Simulation summary

Compound; Space group; System; Functional; Remark; Result
Al3AuLa; I4mm; (100) surface plane, 4.4 Å thin film; GGA-PBE; -; work function Φ 4.12 eV
ordered CsCl0.2Br0.8; I4/m; (100) surface plane, 22.6 Å thin film; PET-OMAD-S (machine-learned potential); -; surface energy per unit area 0.11 J/m²
Ba2Na8KCs; P3m1; -; PET-MAD-S 1.6 (machine-learned potential); -; compression modulus 7 GPa
Nb2TaC3; I4/mmm; (001) surface plane, 13.4 Å thin film; GGA-PBEsol; -; "mean nearest-neighbour (NN) spacing 2.164 Å; extent of the slab's atomic coordinates along the surface normal 11.18 Å; smallest interatomic separation 2.065 Å"
FeNb4Si; P4/mcc; Sn-for-Si substitution, sublattice concentration 1/4; r2SCAN+rVV10; -; density of states within about 0.4 eV of the Fermi energy 0.917 states/eV per atom
C16 RhZr2; -; (101) surface plane, 6.3 Å thin film; r²SCAN; -; "mean nearest-neighbour (NN) spacing 2.655 Å; extent of the slab's atomic coordinates along the surface normal 4.669 Å; smallest interatomic separation 2.616 Å"
Sb4As3Br3; P-1; -; rev-vdW-DF2; -; density of states within about 0.4 eV of the Fermi energy 0.216 states/eV per atom
AgIrTe4; P21/c; (010) surface plane, 9.9 Å thin film; GGA-PBEsol; -; work function Φ 4.58 eV
ordered PbSe0.8Te0.2; C2/m; (110) surface plane, 8.2 Å thin film; r²SCAN; -; E_vac − E_CBM 3.58 eV
SnPtS2Se2; P2/m; -; rev-vdW-DF2; -; volume per atom 21.9 A^3/atom
CoSBr; Pmmn; -; r²SCAN; doubtful: it includes the strain energy of another functional's geometry; ΔHf -0.56 eV per atom
ScGaY2N4; Pm; -; r2SCAN+D3(BJ); doubtful; directionally averaged hole effective mass (harmonic mean) 1.429 mₑ
AgCr2Te4; I41/amd; Li-for-Ag substitution, sublattice concentration 1/4; GGA-PBEsol; -; "density of states within about 0.4 eV of the Fermi energy 0.335 states/eV per atom; spin polarization near EF 40.50 %; net spin magnetic moment per cell 21.89 Bohr magnetons; largest single-site spin moment (m_max) 2.910 Bohr magnetons"
Sn2AgCo; Pmn21; (010) surface plane, 20.7 Å thin film; GGA-PBE; -; "mean nearest-neighbour (NN) spacing 2.657 Å; extent of the slab's atomic coordinates along the surface normal 20.33 Å; smallest interatomic separation 2.575 Å"
MoWS3Se; Cm; 2D sheet, number of layers: 3; PBE0@PBE; -; computed minimum direct energy gap 2.151 eV
BiSbTe3; -; 2D sheet; GGA-PBE; -; E_vac − E_CBM 4.43 eV
hexagonal tungsten mononitride; P-6m2; -; SCAN; -; density of states within about 0.4 eV of the Fermi energy 0.499 states/eV per atom
InGa2Al3P6; Cm; -; PET-OMat-S (machine-learned potential); -; "Voigt–Reuss–Hill shear modulus 43.79 GPa; Young's modulus E in the Hill approximation 110.0 GPa; maximum phonon frequency at Γ (simulation cell) 429.5 cm⁻¹"
Pt3Pd; Pm-3m; -; LDA; -; ΔHf -0.03 eV per atom
Pt2SSe2Te; P3m1; neutral Pt vacancy (next to 6 Se), 24-atom simulation cell, with respect to the elemental phases; PBE+D3(BJ); doubtful: it relaxed to a cell whose proportions differ from the given one's by over 8%; formation energy E_f 2.32 eV
SnOS; P213; (001) surface plane, 11.5 Å thin film; GGA-PBEsol; -; IP 6.23 eV
In3GaAl2P6; P3m1; neutral In vacancy (site 1 of 3), 36-atom cell, from the pure elements; GGA-PBE; doubtful: it includes the strain energy of another functional's geometry; formation energy E_f 3.24 eV
Ta4C5; I4/m; (001) surface, 8.8 Å film; GGA-PBE; -; density of states within about 0.2 eV of the Fermi energy 0.406 states/eV per atom
WVCN; R3m; -; GGA-PBEsol; -; "unit-cell edge length a 3.011 Å; c-axis lattice parameter 14.71 Å"